{"compound": "orthorhombic Na2UMo2O10", "space_group": "P212121", "method": "DFT (r2SCAN)", "6d-projected electron count per U site in the occupied bands": 1.6, "occupied U 6d band center relative to the valence band maximum [eV]": -3.18, "5f-projected electron count per U site in the occupied bands": 2.6, "occupied U 5f band center relative to the valence band maximum [eV]": -1.65, "4d-projected electron count per Mo site in the occupied bands": 3.4, "occupied Mo 4d band center relative to the valence band maximum [eV]": -3.52}
{"compound": "orthorhombic Tl2AcSbS4", "space_group": "Imma", "method": "r2SCAN+rVV10", "5s-projected electron count per Sb site in the occupied bands": 1.9, "occupied Sb 5s band center relative to the valence band maximum [eV]": -8.04, "5p-projected electron count per Sb site in the occupied bands": 2.2, "3p-projected electron count per S site in the occupied bands": 4.6, "occupied S 3p band center relative to the valence band maximum [eV]": -2.40}